DFT results

Calculations on VNbP₄ (Cm, monoclinic) with r²SCAN, with independent particles yield a thin-film extinction coefficient (k) at λ = 365 nm of 2.44 and a film RI at 365 nm of 4.19. Calculations on Al₂Te₃ (Imm2, orthorhombic) with r²SCAN+rVV10 yield an elastic shear modulus of 18 GPa and an E-modulus of 46 GPa. Calculations on Bi₂Sb (010) (Imma, orthorhombic) with r²SCAN+rVV10 yield a surface energy per unit area of 0.36 J m⁻². Calculations on Pt₃SeS₂ (P4₂/mmc, tetragonal) (temperature: 900, bands: hse06, carriers: holes, doping: 19) with strained cells' levels (r²SCAN, without spin-orbit coupling) yield a deformation potential constant for holes of 1.8 eV. Calculations on CuLiTe (F4̄3m, cubic) with HSE06 yield a calculated minimum direct band gap of 2.20 eV. With r²SCAN+rVV10, we obtain for Cu₃Ba₃Ge₂₀ (Pm3̄n, cubic) a magnetic moment of 0.00 μB per atom. Calculations on Y₃CaSi₈ (P6/mmm, hexagonal) with PBEsol yield an average volume per atom of 18.8 Å³ per atom. Calculations on RbBiC₂O₆ (P2₁, monoclinic) with rev-vdW-DF2 yield a magnetic moment of 0.00 μB per atom. With r2SCAN, we obtain for pyrite-type GeN2 (Pa-3) a r2SCAN-BTE κ_l ∥ a at 300 K of 77.24 W/m-K, a phonon thermal conductivity along b at 300 K from r²SCAN Boltzmann transport calculations of 77.24 W/m-K, a phonon thermal conductivity along the c axis at 300 K from r2SCAN Boltzmann transport calculations of 77.24 W/m-K, a κ-weighted median phonon MFP (r2SCAN, BTE, 300 K) of 396.4 nm, an isotopically pure average lattice thermal conductivity at 300 K (r2SCAN, BTE) of 85.59 W/m-K and a Γ_4ph/Γ_total of heat-carrying phonons at 300 K (r2SCAN, BTE) of 1.7 %. With r2SCAN, we obtain for Cu₂AgPSe₄ (I4̄, tetragonal) an elastic shear modulus of 21 GPa and an E-modulus of 57 GPa. With phonons alone in r²SCAN, at 300 K, we obtain for RhMgB (Pnma, orthorhombic) an electronic mean free path ℓ at T = 300 K calculated with r²SCAN of 6.4 nm. With r2SCAN, we obtain for Ti₂GeSi₃ (111) (C222₁, orthorhombic) a surface energy per unit area of 1.67 J m⁻². Calculations on CrFeB4 (Pmmn) with r2SCAN yield an average volume per atom of 7.8 Å³ per atom. Calculations on Ru₂NbEr (110) (Fm3̄m, cubic) with r2SCAN yield a surface energy per unit area of 2.02 J m⁻². Calculations on Ti5C4H (C2/m) with r2SCAN yield an average volume per atom of 10.2 Å³ per atom. Calculations on Be₃Ru (P2₁/c, monoclinic) with r2SCAN yield an elastic shear modulus of 137 GPa and an E-modulus of 332 GPa.